{"compound": "Mo(PF3)6* → Mo(PF3)5* + PF3* on Mo(110) precovered with 6.8 O atoms/nm²", "system": "1.75 nm² cell", "method": "r²SCAN+rVV10//rev-vdW-DF2", "remark": "the same calculation in rev-vdW-DF2 missed its lab check on clean surfaces' barriers; a bond is so stretched that an adsorbate may be little more than its pieces", "reverse E_a relative to isolated adsorbed products [eV]": 2.91}
{"compound": "the gas-phase ligand exchange MoOCl3 + SiH2Cl2 → MoH(O)Cl2 + SiHCl3", "method": "transition-state theory with Eckart tunneling on ωB97M-V//ωB97X-D3(BJ)", "remark": "not checked against measurements", "log10 of the bimolecular rate constant in cm³/(molecule·s) at 100 °C (high-pressure limit)": -22.9, "log10 of the bimolecular rate constant in cm³/(molecule·s) at 200 °C (high-pressure limit)": -21.4, "log10 of the bimolecular rate constant in cm³/(molecule·s) at 300 °C (high-pressure limit)": -20.4, "log10 of the bimolecular rate constant in cm³/(molecule·s) at 400 °C (high-pressure limit)": -19.7}
{"compound": "amorphous In-Zn oxide (In:Zn = 1:1)", "system": "In atom (bonded to 5 O; 2.67 Å from the defect) at interstitial H (charge -1; as H on metal; nearest metals In at 1.8 Å, In at 2.7 Å, Zn at 2.9 Å, In at 2.9 Å and Zn at 3.5 Å)", "method": "r2SCAN", "remark": "such values missed their lab check, which had only other elements; a learned potential made the glass; the structure isn't a minimum in HSE06; usually not the lowest form at this charge", "¹¹⁵In quadrupolar coupling constant C_Q [MHz]": -222, "asymmetry η_Q of the quadrupole coupling tensor": 0.82}
{"compound": "SiH2I2 on Si-terminated CoSi2(111) with 3.4 acac nm⁻² preadsorbed", "system": "1.49 nm² cell, acac: acetylacetonate", "method": "r²SCAN+rVV10//rev-vdW-DF2", "remark": "the same calculation in rev-vdW-DF2 missed its lab check on clean surfaces; the surface itself rearranges; the layer rearranges into a lower form than its reference; the layer has a lower arrangement that the search missed", "adsorption energy ΔE_ads (exothermic negative) [eV]": -0.36}
{"compound": "GaN", "system": "F-Mg pair (F_i–Mg_Ga), charge 0, Cs symmetry, local vibrational mode: the 3rd highest of 6, mostly of atoms other than the defect's F and Mg", "method": "PBEsol at r²SCAN's lattice", "remark": "may lie within the host's longitudinal optical band", "harmonic wavenumber [cm-1]": 727}
{"compound": "β-Si3N4(0001) terminated with 6.0 OH nm⁻² and 6.0 NH nm⁻²", "system": "ordered monolayer of the aminosilane C10H12F5NSi (O-H* + R-SiMe2(NMe2) → O-SiMe2R* + HNMe2, R = pentafluorophenyl), 2 molecules per nm², 1 per cell", "method": "r²SCAN+rVV10 on rev-vdW-DF2 geometries", "remark": "not checked against measurements; the uncoated surface has a lower, rebuilt form", "energy change per molecule on reaction of the gas with the uncoated surface (negative if energy is released) [eV]": -1.24}
{"compound": "ZnO", "system": "S-Cu pair (S_O–Cu_Zn), charge +2, spin 1/2, about C1 symmetry, nucleus: Cu with 2 O at 1.82 Å, 1 S at 2.18 Å and 2 Zn at 2.59 to 2.72 Å, part of the defect and with the most spin", "method": "DD-PBE0 on HSE06 geometries", "∫(ρ↑ − ρ↓) dV over the atom's Voronoi cell [electrons]": 0.550}
{"compound": "a 6-layer stack of WS2 in AbA BcB AbA BcB CaC AbA stacking", "system": "sites lettered from the bottom, anions in capitals", "method": "r²SCAN+rVV10", "remark": "not checked against measurements", "average electrostatic potential at the atoms of layer 5 relative to those of layer 4 (layers numbered from the bottom) [mV]": -55.4, "interlayer charge transfer (electrons moving from layer 4 up to layer 5) [×10¹² cm⁻²]": 1.69, "average electrostatic potential at the atoms of layer 6 relative to those of layer 5 (layers numbered from the bottom) [mV]": -60.6, "interlayer charge transfer (electrons moving from layer 5 up to layer 6) [×10¹² cm⁻²]": 1.70}
{"compound": "amorphous Ga-Zn oxide (Ga:Zn = 1:1)", "system": "O atom (bonded to 4 Zn at 1.91 to 2.05 Å), defect-free, quenched sample 7", "method": "r²SCAN with semicore states", "remark": "such values missed their lab check; a learned potential made the glass", "¹⁷O quadrupolar coupling constant C_Q [MHz]": 2.21}
{"compound": "amorphous In-Ga-O with In:Ga = 1:1", "system": "In atom (bonded to 6 O; 2.86 Å from the defect) at an O vacancy holding two H (charge +2; as one H on metal and a hydroxyl; the missing O was bonded to 2 In and 2 Ga; nearest metals Ga at 2.0 Å, In at 2.3 Å, Ga at 2.3 Å, In at 3.0 Å and In at 3.3 Å)", "method": "LAK on r²SCAN geometries", "remark": "such values missed their lab check, which had only other elements; a learned potential made the glass", "¹¹⁵In quadrupolar coupling constant C_Q [MHz]": 107}
{"compound": "the reaction MoOCl4* → MoOCl3* + Cl* on Si-terminated Mo3Si(110) precovered with 14.8 H per nm²", "system": "1.35 nm² cell", "method": "rev-vdW-DF2", "remark": "the saddle has no imaginary mode on a rigid slab; the layer rearranges into a higher form than its reference, and a lower one may exist", "transition-state Mo–Cl bond length for the bond being broken [Å]": 3.32, "transition-state net Bader charge of the adsorbate [e]": -2.30, "ZPE(TS) − ZPE(reactant state) [eV]": -0.01}
{"compound": "Nb-doped MgZnO2 (Pmc2₁) with 3.12% of the Mg sites replaced by Nb (6.6×10²⁰ cm⁻³)", "system": "ordered alloy, periodic array of neutral dopants, at the undoped r2SCAN lattice, site symmetry m", "method": "r2SCAN", "remark": "not checked against measurements", "average Nb nearest-neighbor distance [Å]": 2.062, "shortest distance from Nb to an atom in its first coordination shell [Å]": 2.025, "maximum nearest-neighbour distance of Nb [Å]": 2.169, "magnitude of the Nb off-centring from the lattice site [Å]": 0.35, "total moment μ_tot per dopant [μ_B]": 2.01, "⟨d_NN⟩ of the replaced atom in the pure host [Å]": 1.964}